Computed values

According to PBE+SOC, PbSrNF in R3m has a formation energy from the elements of -1.6 eV per atom.